Calculated properties

## cubic MoFr₂Cl₆ in Fm-3m, neutral vacancy on the Fr sublattice, 36-atom host supercell, chemical potentials taken from the elemental phases
r2SCAN+D3(BJ) results
remark: doubtful: the cells may differ in a second way, such as a distortion that only some of them made, so their differences needn't come from the stated change
ΔEf: 4.5 eV